Simulation summary

With r2SCAN, we obtain for UFeGa$_5$ (space group P4/mmm) (+2% [110] uniaxial strain) (remark: doubtful: the run may have ended in a false, metastable or unconverged electronic or spin state) a mean density of states in a window of roughly ±0.2 eV centred on E$_F$ of 0.801 states/eV per atom, a spin polarisation near the Fermi level of -21.41 % and a max. atomic spin moment m$_s$ of 1.403 μ_B.

With HSE06, we obtain for In$_3$AlN$_3$As (space group P3m1) a mean density of states in a window of roughly ±0.2 eV centred on E$_F$ of 0.098 states/eV per atom.

With HSE06, we obtain for YPd$_5$Al$_4$ (space group P4/mmm) (-0.75% [100] uniaxial strain) (remark: doubtful) a mean density of states in a window of roughly ±0.2 eV centred on E$_F$ of 0.313 states/eV per atom.

With AM05, we obtain for TaAg$_8$ (space group I4/mmm) a mean density of states in a window of roughly ±0.2 eV centred on E$_F$ of 0.608 states/eV per atom.